First-principles data

| compound | symmetry | system | method | remark | E_vac − E_F [eV] |
|---|---|---|---|---|---|
| tetragonal PtIr2 | No. 139 | (1 0 0)-oriented surface, 5.5 Å thick layer | MS-B86bl | - | 5.11 |
| tetragonal GaV4Ge | No. 123 | (1 0 1)-oriented surface, 11.7 Å thick layer | DFT (PBEsol) | - | 3.35 |
| VNbO4 | Cmm2 | (100) surface, 9.9 Å film | DFT (PBEsol) | - | 4.36 |
| monoclinic BiHfSr2O6 | No. 14 | (0 1 0)-oriented surface, 6.0 Å thick layer | WC | doubtful: a missing or small moment may come from starting with too little spin, or none | 4.82 |
| TiAg | - | (101) film, about 14 Å thick, with Cu for the outermost Ag | DFT (PBEsol) | - | 4.23 |
| tetragonal Sn5Mg2 | No. 127 | (1 0 0)-oriented surface, 15.6 Å thick layer | OFR2 | - | 3.84 |
| tetragonal Sn6Fe4Mg | No. 121 | (0 0 1)-oriented surface, 9.5 Å thick layer | BEEF-vdW | - | 4.61 |
| orthorhombic GaPd2Sc2 | No. 71 | (0 0 1)-oriented surface, 11.5 Å thick layer | HISS | - | 2.78 |
| VMo2B2 | P4/mbm | (101) surface, 5.5 Å film | DFT-LDA | - | 4.44 |
| monoclinic VMoSe4 | No. 6 | 2D sheet, layer count 2 | r2SCAN+D3(BJ) | - | 5.60 |
| CsMgInAs2 | C2/m | (010) surface, 6.6 Å film | AM05 | - | 3.43 |
| MnPdNiGa | I-4m2 | (100) surface, 9.5 Å film | HSE06 hybrid DFT | - | 4.26 |
| monoclinic TaHfTiSe6 | No. 8 | 2D sheet, 1L nanosheet | HSE06+D3(BJ) | doubtful | 5.02 |
| YbPdZn | Pnma | (001) surface, 15.6 Å film | N12 | - | 2.55 |
| cubic Sn2Cu | No. 225 | (1 1 1)-oriented surface, 14.8 Å thick layer | HSEsol | - | 4.24 |
| tetragonal yttrium chromate(V) | No. 141 | (1 1 0)-oriented surface, 10.0 Å thick layer | DFT (PBEsol) | - | 4.80 |